Within HSE06 hybrid DFT, a Si vacancy near the interface of SiO2 on the polar faces of 4H-SiC (model 4) (3.8 Å into the 4H-SiC from interface 2, the C face, (000-1), of 4H-SiC against SiO2, at a site bonded to 4 C) (remark: one site in one model; this method missed its lab check) is found to have a -2/-3 CTL referenced to the VBM of amorphous SiO2 of 5.30 eV and a separation between the amorphous SiO2 conduction-band edge and the -2/-3 trap level, EC − Et of 2.17 eV.